Computed values

| formula | symmetry | method | remark | ion-clamped dielectric constant | index of refraction (n) | n_max − n_min | R (below Eg) | electronic part of the polarisability (αel) [Å³ per formula unit] | ωLO,max [cm⁻¹] |
|---|---|---|---|---|---|---|---|---|---|
| Ag3(PF6)F2 | C222 | r²SCAN and r²SCAN+rVV10 | has imaginary modes | 2.51 | 1.58 | 0.021 | 0.051 | 14.3 | 890 |